Simulation summary

Crystal  Space group  Case  Functional  VBM depth below vacuum [eV]
La1 O6 Y3 (11-20)  P3m1  film 7.4 angstroms in thickness  HSE06+D3(BJ)  5.05